First-principles data

At the r2SCAN on HSE06 geometries level, carbon on the oxygen site next to niobium on the hafnium site (CO–NbHf) in monoclinic HfO2 (space group P2_1/c) (charge 0, spin 1/2, on the O site with 4 Hf at a mean 2.20 Å, about C1 symmetry, nucleus: C with 1 Nb at 2.00 Å and 3 Hf at 2.26 to 2.37 Å, part of the defect and with the most spin) (remark: this charge is never the stable one) shows a net unpaired spin inside the atomic Voronoi polyhedron of 0.680 electrons.